First-principles data

compound  symmetry  system  expt.  theory  remark  result
rhombohedral C2HfTa  R-3m  (10-10) surface plane, 4.6 Å film  -  DFT (PBE)  -  E_vac − EF 4.32 eV
SiS2 (silicon disulfide)  -  Se_S defect in a sheet, 1 in 24  -  DFT (PBEsol)  -  E_vac − E_VBM 5.41 eV
rhombohedral BiGeSbTe4  R3m  nanosheet, 1 layer  -  DFT-LDA  -  enthalpy of formation -0.08 eV atom⁻¹
orthorhombic C3NbTaW  Imm2  -  -  PET-MAD-S 1.6 (machine-learned potential)  without LO-TO splitting  highest phonon wavenumber at q = 0 (without LO–TO splitting) 614 1/cm
orthorhombic BaTiO3 (barium titanate)  Cmm2  V_O^{0} defect (5-fold site), under +2.4% of biaxial strain in the (110) plane, 40-atom cell  BaTiO3 (P4mm): band gap = 3.3 eV (n-type)  r2SCAN meta-GGA  doubtful: the moment doesn't fit the electron count, so bands are partly filled on this k-mesh  calculated largest energy gap near the Fermi level 1.556 eV; calculated ε(lowest unoccupied) − ε(highest occupied) 0.000 eV
trigonal As3GaIn2  P3m1  -  -  DFT (PBEsol)  -  a 4.192 Å; c-axis length 20.82 Å
monoclinic Mo5Se7Te3  Cm  -  -  PBE+D3(BJ)  -  reciprocal of the direction-averaged inverse hole effective mass 1.056 mₑ
NaSrAs  P-62m  neutral Sr vacancy, 27-atom cell  -  HSE06+D3(BJ)  doubtful  net magnetic moment of the simulation cell (spin only) 2 μB